Simulation summary

Within r2SCAN + T-matrix and Boltzmann transport, interstitial Ti in 4H-SiC (space group P63mc) (4H polytype, charge +2, 2 unpaired electrons, no free-carrier scattering, averaged over directions) (remark: this method missed its lab check on dopants that give free carriers; the defect's scattering is probably a little low; leaves out scattering by the defect's spin or reorientation) is found to have a number density of defects degrading the 300 K lattice thermal conductivity by 10% of 6.2e+18 per cm³ and a number density of defects degrading the 300 K lattice thermal conductivity by 50% of 1e+20 per cm³.